CoPt2(100) surface (space group #139), t_film = 4.0 Å by r2SCAN+rVV10 (remark: doubtful: it includes the strain energy of another functional's geometry) => surface energy 2.53 J/m2
Y3Co3In (space group #63), Sn atom occupying an In lattice site (SnIn), site fraction 1/6 by r2SCAN+rVV10 => substitution energy -0.56 eV
Ta3TiC2Sn2 (space group P3m1) by PBEsol => bulk modulus 155 GPa
Pt2PdSi4 (space group R-3m), Ir substituting for Pt, 1 in 8 by LDA (remark: doubtful: it includes the strain energy of another functional's geometry) => substitution energy -0.06 eV
NbPd, (100) film, about 9 Å thick (on the ordered crystal's own axes) by HSE06 => density of states within about 0.2 eV of the Fermi level 0.784 states/eV per atom
CdI2-type NiO2, Co atom occupying a Ni lattice site (CoNi), site fraction 1/9 by r2SCAN+rVV10 => net spin moment of the cell 1 μB, largest spin moment on one atom 0.837 μB
Zr5CSb3 (space group #193), neutral O interstitial (O(i)), 36-atom supercell, elemental reference states by PBEsol => formation energy -2.18 eV
Sr2P(11-20) surface (space group #166), t_film = 8.9 Å by r2SCAN+rVV10 => density of states within about 0.2 eV of the Fermi level 0.300 states/eV per atom
Sc5FeZn4 (space group #123), Cd atom occupying a Zn lattice site (CdZn) (next to 8 Sc and 6 Zn), site fraction 1/16 by LDA (remark: doubtful: it includes the strain energy of another functional's geometry) => substitution energy 0.25 eV
HfB12(001) surface (space group #225), t_film = 11.0 Å by r2SCAN+rVV10 (remark: doubtful: it includes the strain energy of another functional's geometry) => surface energy 4.17 J/m2
YMn2Ga4 (space group I4/mmm) by r2SCAN => lattice constant a 6.637 Å, lattice constant c 5.302 Å, density 6.794 g/cm³, mean distance to the nearest neighbour 2.653 Å, shortest distance between two atoms 2.604 Å
Zr3Ni4Si4 (space group Immm), neutral Si interstitial, 33-atom cell by r2SCAN => density of states within about 0.4 eV of the Fermi level 0.406 states/eV per atom